DFT results

According to r2SCAN, tetragonal MgPt6Sb in P4/mmm, tetragonal has an interband ε2 (3 eV) of 19 and an interband ε2 (5 eV) of 6.6.
At the r2SCAN+rVV10 level, tetragonal CaYBi in I4/mmm, tetragonal shows a permittivity at 633 nm (ε1) of 10 and a permittivity at 633 nm (ε2) of 5.7.